DFT results

formula, space group, case, method, remark, result
amorphous InGaZnO4 with a low mass density of 5.53 g cm⁻³, -, "O atom (bonded to 1 In and 2 Ga; 3.98 Å from the defect) at an O vacancy (charge +2; the missing O was bonded to 2 In and 1 Ga; nearest metals In at 2.2 Å, Ga at 2.3 Å, In at 2.4 Å, In at 3.3 Å and Ga at 3.6 Å)", LAK on r2SCAN geometries, such values missed their lab check; a learned potential made the glass, ¹⁷O quadrupolar coupling constant C_Q -4.33 MHz
V_O near the a-ZrO2/a-SiO2 interface, -, "5.6 Å from interface 1 in a-ZrO2, coordinated by 3 Zr", HSE06, one site in one model; a lower structure may be missing; this method missed its lab check, "ε_vert(+2→+1) − E_VBM(a-ZrO2) 5.09 eV; reorganisation energy released in charge state +1 after vertical charge transition from +2 1.06 eV; ε_vert(+1→+2) − E_VBM(a-ZrO2) 2.74 eV; reorganisation energy released in charge state +2 after vertical charge transition from +1 1.29 eV; offset ΔQ of the potential energy minima in the configuration coordinate diagram, +2/+1 3.9 amu^½ Å"
Zr, P63/mmc, V on Zr's site at the I2 stacking fault on (0001), r²SCAN, not checked against measurements, "segregation energy at the site closest to the fault plane (negative = bound) -0.109 eV; minimum segregation energy among sites near the fault, negative if attractive -0.123 eV"
amorphous In-Ga mixed oxide with a molar In-to-Ga ratio of 1:5, -, "Ga atom (bonded to 5 O; 4.00 Å from the defect) at an O vacancy holding one H (charge -1; as H on metal; the missing O was bonded to 3 Ga; nearest metals Ga at 1.6 Å, In at 1.8 Å, Ga at 2.1 Å, Ga at 3.1 Å and Ga at 3.4 Å)", LAK on r2SCAN geometries, "such values missed their lab check; a learned potential made the glass; metals trap two of the electrons, and in HSE06 such forms are almost never as stable as charge +1; the sign means little, as η is near 1", gallium-71 quadrupolar coupling C_Q -12.4 MHz
the reaction WOCl4(g) + 5/2 Si2H6(g) → WSi2(s) + 2 SiCl2(g) + SiO(g) + 15/2 H2(g), -, -, r2SCAN+rVV10//rev-vdW-DF2, "this method missed its lab check, putting depositions too far uphill", "reaction energy from total electronic energies 1.47 eV; thermodynamic driving force as ΔG of reaction at 200 °C, each gas at 1 bar -2.82 eV; thermodynamic driving force as ΔG of reaction at 300 °C, each gas at 1 bar -3.63 eV; thermodynamic driving force as ΔG of reaction at 400 °C, each gas at 1 bar -4.44 eV"
rutile TiO2:Mg (1 Mg_Ti + 1 Mg_i per 16 f.u.), -, "most stable ordering identified (Cm), optimized at zero stress, undistorted rutile axes labeled so that a ≤ b", r2SCAN+rVV10, this method missed its lab check; the rutile cell can't hold a distortion that may lower it; undoped rutile TiO2 comes out much too soft, soft-mode frequency ω_s in the a direction 138 cm-1; polar soft-mode frequency ω_SM along b 89 cm-1; soft-mode frequency (E ∥ c) 187 cm-1; soft-mode fraction of the ionic dielectric constant along a 0.24; b-axis soft-mode contribution normalized to the b-axis ionic dielectric constant 0.16; relative contribution of the soft mode to the lattice dielectric constant along c 0.14
an isolated pair of neutral B and Ti atoms, -, "lowest electronic state found, spin-unrestricted", scalar-relativistic PBE0, unlike r2SCAN's, N↑ − N↓ at 0.2 Å separation 1
an intermediate of the gas-phase ligand exchange TiI4 + Al(C2H5)3 → Ti(C2H5)I3 + Al(C2H5)2I, -, "singlet, with both the old and the new bonds", PBE0-D3(BJ)//ωB97X-D3(BJ), not checked against measurements, ΔH(298 K) relative to separated reactants -49.9 kJ/mol
bare Ir(111), -, "reaction Ru(tmm)(CO)3 → C7H5O3Ru* + H* (by C-H scission; Ru(tmm)(CO)3 = tricarbonyl(trimethylenemethane)ruthenium), 1.02 nm² cell, gas at 10 Pa", transition-state theory on rev-vdW-DF2//r2SCAN+rVV10, this method missed its lab check on sticking probabilities; assumes that the H is carried off; the adsorbed molecule has a nearly broken bond; with estimated vibrations, "lg(r_net / s⁻¹) per site, competing pathways excluded, T = 150 °C 4.2; lg(r_net / s⁻¹) per site, competing pathways excluded, T = 250 °C 4.2; lg(r_net / s⁻¹) per site, competing pathways excluded, T = 350 °C 4.1; lg(r_net / s⁻¹) per site, competing pathways excluded, T = 450 °C 4.1"
nitrogen substituting for oxygen in amorphous indium gallium zinc oxide (In:Ga:Zn = 1:3:2), -, "O site, first coordination shell in the undefected structure: 2 Ga (1.84, 1.85 Å) + 1 Zn (1.99 Å)", DD-PBE0, "a learned potential made the glass; not checked against measurements, and a related check on crystals missed; one site in one model", (+/-) defect level below the bottom of the conduction band 1.53 eV; (+/-) defect level above the top of the valence band 2.45 eV
"CHCHCHCHCHC(a) → CHCHCH(a) + CHCHC(a) at the Si-terminated MoSi2(112) surface, tetragonal polymorph", -, -, rev-vdW-DF2, this method missed its lab check, "forward barrier E_a,fwd, referenced to the adsorbed reactant 1.50 eV"
gaseous C2F5COF, -, name: pentafluoropropionyl fluoride, ωB97M-V//ωB97X-D3(BJ), not checked against measurements, vertical detachment energy (VDE) of the anion 1.86 eV